Crystal	System	Theory	Remark	Defect-induced initial-state O 1s core-level shift for one atom 0.0 Å from the defect center [eV]	Defect-induced initial-state Si 2p core-level shift for one atom 1.5 Å from the defect center [eV]	Initial-state contribution to the defect-induced O 1s binding-energy shift ΔEB, averaged over 2 atoms 2.7 Å from the defect center (algebraically lower of 2 distinct shifts at that distance) [eV]	Initial-state O 1s BE shift due to the defect for the atom with the higher of 2 distinct values 2.7 Å from its center [eV]	Defect-induced initial-state O 1s core-level shift for one atom 3.0 Å from the defect center [eV]	Defect-induced initial-state O 1s core-level shift for one atom 3.2 Å from the defect center [eV]
structural model 4 of SiO2 on (001)-oriented Si	O dangling bond (backed by one Si) (charge -1; 7.5 Å into the amorphous SiO2 from the interface; nearest its centre are O at 0.0 Å, Si at 1.5 Å and O at 2.7 Å) in a stack	PBEsol on HSE06 geometries	atoms' shifts narrowly missed their lab check; one small model of the interface	-4.25	-2.63	-1.56	-1.50	-1.20	-0.84